First-principles data

- W on Ga's site with added H near the interface of amorphous Al2O3 on amorphous InGa3Zn2O8, 0.6 Å into the amorphous InGa3Zn2O8 from interface 1: DFT (r2SCAN) (remark: one site in one model; includes a wider rearrangement of the stack; an unsure charge correction; the passivant doesn't stay bonded at the defect; its depth differs with its charge; not checked against measurements) binding energy versus interstitial H 5.5 Å into amorphous InGa3Zn2O8, positive if bound, p-type limit with EF at the a-InGa3Zn2O8 VBM -0.08 eV, binding energy (positive if bound) relative to interstitial H 5.5 Å into the amorphous InGa3Zn2O8, Fermi level at mid-gap of amorphous InGa3Zn2O8 -0.08 eV, H dissociation energy to interstitial H 5.5 Å into a-InGa3Zn2O8, EF at the CBM of a-InGa3Zn2O8 -0.08 eV